Relaxed structures from a DFT study of these cases:
- the reaction Ag* + Cl* + CH3OH(g) → Ag(OCH3)* + HCl(g) at a top Ag atom (originally bonded to 4 Cl) on AgCl(100)
- the reaction Ag(OCH3)* → Ag vacancy + Ag(OCH3)(g) at a top Ag atom (originally bonded to 4 Cl) on AgCl(100)
- the reaction Ag* + Cl* → Ag vacancy + AgCl(g) at a top Ag atom (originally bonded to 4 Cl) on AgCl(100)
- the reaction Ag* + Cl* + CH3OH(g) → Ag vacancy + Ag(OCH3)(g) + HCl(g) at a top Ag atom (originally bonded to 4 Cl) on AgCl(100)
- the etch reaction AgCl(s) + CH3OH(g) → Ag(OCH3)(g) + HCl(g) of bulk AgCl (Fm-3m)
- a top Ag atom (originally bonded to 4 Cl) carrying 1 OCH3 (the surface has 1 Cl fewer) on AgCl(100)

They can include metastable forms and reference structures, such as a clean host or a free molecule. Learned potentials proposed many of the starting structures, and made any amorphous part.

A slab (48 Ag, 1 C, 47 Cl, 3 H and 1 O atoms), relaxed in r2SCAN+rVV10 with the first 24 atoms held:
100
Lattice="14.0213 0 0 5.3928 12.9428 0 0 0 27.5" pbc="T T F"
Cl 13.381 0.359 6.003
Cl 8.549 1.81 6.003
Cl 2.591 2.523 6
Cl 11.781 3.973 6.004
Cl 5.829 4.673 6.002
Cl 15.015 6.129 6.002
Cl 9.067 6.83 6.003
Cl 4.235 8.28 6.004
Cl 12.298 8.995 6
Cl 7.466 10.445 6.003
Cl 15.536 11.145 6.001
Cl 10.701 12.6 6.002
Ag 2.151 0.053 6.426
Ag 11.001 1.276 6.421
Ag 5.385 2.205 6.422
Ag 14.23 3.431 6.425
Ag 8.618 4.361 6.425
Ag 3.445 5.585 6.424
Ag 11.858 6.525 6.427
Ag 6.687 7.746 6.421
Ag 15.091 8.678 6.423
Ag 9.914 9.901 6.424
Ag 18.325 10.831 6.424
Ag 13.153 12.059 6.423
Ag 0.027 0.023 8.673
Ag 8.637 1.041 8.681
Ag 3.263 2.152 8.671
Ag 11.863 3.217 8.671
Ag 6.485 4.267 8.682
Ag 15.082 5.387 8.692
Ag 9.725 6.465 8.714
Ag 4.273 7.533 8.663
Ag 12.932 8.62 8.667
Ag 7.523 9.693 8.659
Ag 16.198 10.804 8.662
Ag 10.764 11.828 8.667
Cl 11.304 0.535 9.012
Cl 5.988 1.63 9.019
Cl 14.543 2.711 9.011
Cl 9.196 3.821 9.036
Cl 3.76 4.829 9.015
Cl 12.398 5.964 9.042
Cl 6.968 6.932 8.97
Cl 15.655 8.109 9.005
Cl 10.156 9.115 9.017
Cl 4.895 10.258 8.998
Cl 13.435 11.275 9.002
Cl 8.114 12.422 9.018
Cl 14.008 0.068 11.448
Cl 16.197 10.812 11.441
Cl 10.739 11.815 11.447
Cl 8.655 1.029 11.465
Cl 3.25 2.169 11.455
Cl 11.876 3.3 11.465
Cl 15.075 5.426 11.498
Cl 4.284 7.543 11.468
Cl 12.919 8.627 11.467
Cl 7.463 9.753 11.489
Cl 6.473 4.252 11.568
Cl 9.57 6.565 11.615
Ag 6.897 7.09 11.658
Ag 5.958 1.584 11.818
Ag 9.198 3.782 11.799
Ag 3.724 4.819 11.817
Ag 15.626 8.157 11.796
Ag 4.809 10.35 11.828
Ag 13.415 11.314 11.835
Ag 11.283 0.586 11.896
Ag 14.538 2.739 11.862
Ag 12.377 5.993 11.873
Ag 10.215 9.204 11.872
Ag 8.088 12.477 11.871
Ag 7.184 5.248 13.788
Ag 7.945 8.79 13.836
Ag 3.577 1.422 14.094
Ag 12.221 2.679 14.075
Ag 15.734 4.924 14.072
Ag 4.907 7.166 14.122
Ag 13.332 8.069 14.117
Ag 16.603 10.275 14.062
Ag 11.272 11.406 14.137
Ag 5.913 12.427 14.06
Ag 9.068 0.804 14.183
Ag 10.402 6.067 14.158
Cl 6.019 0.977 14.435
Cl 9.333 3.302 14.422
Cl 14.194 11.242 14.433
Cl 8.237 11.53 14.439
Cl 12.097 0.176 14.498
Cl 1.262 2.396 14.476
Cl 4.465 4.78 14.479
Cl 12.732 5.187 14.513
Cl 15.761 7.568 14.464
Cl 10.995 8.935 14.549
Cl 5.056 9.599 14.503
O 8.332 6.821 14.825
C 8.144 6.862 16.243
H 7.119 7.158 16.495
H 8.338 5.878 16.682
H 8.834 7.587 16.686

A slab (48 Ag, 1 C, 47 Cl, 3 H and 1 O atoms), relaxed in r2SCAN+rVV10 with the first 24 atoms held:
100
Lattice="14.0213 0 0 5.3928 12.9428 0 0 0 27.5" pbc="T T F"
Cl 13.381 0.359 6.003
Cl 8.549 1.81 6.003
Cl 2.591 2.523 6
Cl 11.781 3.973 6.004
Cl 5.829 4.673 6.002
Cl 15.015 6.129 6.002
Cl 9.067 6.83 6.003
Cl 4.235 8.28 6.004
Cl 12.298 8.995 6
Cl 7.466 10.445 6.003
Cl 15.536 11.145 6.001
Cl 10.701 12.6 6.002
Ag 2.151 0.053 6.426
Ag 11.001 1.276 6.421
Ag 5.385 2.205 6.422
Ag 14.23 3.431 6.425
Ag 8.618 4.361 6.425
Ag 3.445 5.585 6.424
Ag 11.858 6.525 6.427
Ag 6.687 7.746 6.421
Ag 15.091 8.678 6.423
Ag 9.914 9.901 6.424
Ag 18.325 10.831 6.424
Ag 13.153 12.059 6.423
Ag 0.023 -0.001 8.672
Ag 8.622 1.062 8.67
Ag 3.246 2.111 8.677
Ag 11.843 3.232 8.693
Ag 6.491 4.311 8.71
Ag 15.061 5.378 8.661
Ag 9.694 6.468 8.67
Ag 4.283 7.538 8.661
Ag 12.957 8.648 8.66
Ag 7.524 9.673 8.668
Ag 16.202 10.812 8.668
Ag 10.795 11.832 8.678
Cl 11.303 0.557 9.009
Cl 5.957 1.667 9.035
Cl 14.545 2.676 9.015
Cl 9.161 3.81 9.04
Cl 3.731 4.776 8.971
Cl 12.42 5.952 9.005
Cl 6.914 6.961 9.016
Cl 15.677 8.102 8.998
Cl 10.195 9.121 9.003
Cl 4.875 10.268 9.018
Cl 13.46 11.321 9.012
Cl 8.145 12.416 9.018
Cl 12.955 8.657 11.44
Cl 7.502 9.658 11.449
Cl 16.161 10.855 11.447
Cl 0.015 0.014 11.453
Cl 8.638 1.147 11.467
Cl 11.839 3.267 11.5
Cl 15.069 5.389 11.47
Cl 9.682 6.471 11.467
Cl 4.221 7.599 11.492
Cl 10.814 11.817 11.464
Cl 3.235 2.097 11.566
Cl 6.333 4.409 11.616
Ag 3.66 4.929 11.658
Ag 5.961 1.626 11.797
Ag 14.51 2.662 11.821
Ag 12.389 5.999 11.792
Ag 15.588 8.196 11.827
Ag 10.175 9.158 11.837
Ag 8.118 12.371 11.814
Ag 11.3 0.581 11.858
Ag 9.14 3.838 11.871
Ag 6.973 7.048 11.87
Ag 4.849 10.318 11.866
Ag 13.438 11.374 11.899
Ag 3.95 3.091 13.79
Ag 4.697 6.63 13.833
Ag 8.992 0.537 14.08
Ag 12.507 2.791 14.081
Ag 15.705 5.024 14.122
Ag 10.088 5.924 14.122
Ag 13.37 8.14 14.065
Ag 8.042 9.265 14.145
Ag 16.699 10.286 14.064
Ag 5.718 12.204 14.09
Ag 7.167 3.924 14.161
Ag 11.22 11.604 14.186
Cl 6.09 1.156 14.424
Cl 10.961 9.1 14.435
Cl 4.997 9.385 14.442
Cl 8.166 11.777 14.433
Cl 12.042 0.263 14.475
Cl 1.233 2.64 14.482
Cl 9.492 3.044 14.515
Cl 12.518 5.43 14.463
Cl 7.753 6.796 14.547
Cl 15.84 7.457 14.51
Cl 14.255 10.979 14.5
O 5.097 4.67 14.827
C 4.909 4.71 16.245
H 3.883 5 16.497
H 5.108 3.727 16.683
H 5.595 5.439 16.69

A slab (48 Ag, 1 C, 47 Cl, 3 H and 1 O atoms), relaxed in r2SCAN+rVV10 with the first 24 atoms held:
100
Lattice="14.0213 0 0 5.3928 12.9428 0 0 0 27.5" pbc="T T F"
Cl 13.381 0.359 6.003
Cl 8.549 1.81 6.003
Cl 2.591 2.523 6
Cl 11.781 3.973 6.004
Cl 5.829 4.673 6.002
Cl 15.015 6.129 6.002
Cl 9.067 6.83 6.003
Cl 4.235 8.28 6.004
Cl 12.298 8.995 6
Cl 7.466 10.445 6.003
Cl 15.536 11.145 6.001
Cl 10.701 12.6 6.002
Ag 2.151 0.053 6.426
Ag 11.001 1.276 6.421
Ag 5.385 2.205 6.422
Ag 14.23 3.431 6.425
Ag 8.618 4.361 6.425
Ag 3.445 5.585 6.424
Ag 11.858 6.525 6.427
Ag 6.687 7.746 6.421
Ag 15.091 8.678 6.423
Ag 9.914 9.901 6.424
Ag 18.325 10.831 6.424
Ag 13.153 12.059 6.423
Ag 0.022 0.027 8.67
Ag 8.635 1.046 8.68
Ag 3.258 2.156 8.668
Ag 11.857 3.22 8.67
Ag 6.48 4.271 8.681
Ag 15.077 5.39 8.691
Ag 9.722 6.468 8.712
Ag 4.27 7.535 8.663
Ag 12.927 8.625 8.667
Ag 7.52 9.697 8.659
Ag 16.194 10.809 8.661
Ag 10.759 11.832 8.666
Cl 11.3 0.538 9.012
Cl 5.986 1.633 9.018
Cl 14.54 2.714 9.01
Cl 9.191 3.824 9.036
Cl 3.757 4.833 9.015
Cl 12.395 5.966 9.041
Cl 6.963 6.936 8.969
Cl 15.651 8.112 9.004
Cl 10.151 9.117 9.016
Cl 4.891 10.259 8.999
Cl 13.43 11.279 9.002
Cl 8.11 12.425 9.019
Cl 14.003 0.068 11.446
Cl 16.191 10.813 11.44
Cl 10.738 11.818 11.446
Cl 8.656 1.033 11.466
Cl 3.249 2.171 11.453
Cl 11.872 3.305 11.464
Cl 15.071 5.426 11.498
Cl 4.281 7.546 11.47
Cl 12.912 8.629 11.466
Cl 7.46 9.76 11.49
Cl 6.469 4.255 11.569
Cl 9.565 6.567 11.615
Ag 6.893 7.096 11.656
Ag 5.959 1.586 11.815
Ag 9.194 3.785 11.8
Ag 3.719 4.821 11.819
Ag 15.62 8.156 11.79
Ag 4.803 10.351 11.827
Ag 13.411 11.315 11.835
Ag 11.281 0.589 11.898
Ag 14.532 2.736 11.859
Ag 12.373 5.996 11.873
Ag 10.209 9.208 11.873
Ag 8.085 12.479 11.87
Ag 7.181 5.257 13.783
Ag 7.937 8.793 13.836
Ag 3.568 1.429 14.089
Ag 12.206 2.694 14.079
Ag 15.732 4.943 14.076
Ag 4.902 7.176 14.125
Ag 13.327 8.085 14.12
Ag 16.61 10.3 14.065
Ag 11.266 11.416 14.139
Ag 5.914 12.444 14.063
Ag 9.057 0.812 14.187
Ag 10.4 6.076 14.158
Cl 6.011 0.987 14.435
Cl 9.331 3.307 14.425
Cl 14.192 11.251 14.434
Cl 8.233 11.541 14.442
Cl 12.097 0.188 14.499
Cl 1.255 2.414 14.471
Cl 4.461 4.791 14.48
Cl 12.728 5.2 14.515
Cl 15.756 7.586 14.461
Cl 10.989 8.946 14.549
Cl 5.057 9.609 14.507
O 8.329 6.826 14.825
C 8.141 6.865 16.243
H 7.116 7.159 16.495
H 8.335 5.88 16.68
H 8.83 7.59 16.689

A molecule (1 Ag, 1 C, 3 H and 1 O atoms), relaxed in r2SCAN+rVV10:
6
pbc="F F F"
Ag -0.531 2.378 0.135
O -0.011 0.657 -0.773
C 0.104 -0.496 0.01
H 0.394 -1.321 -0.658
H 0.879 -0.426 0.787
H -0.835 -0.793 0.499
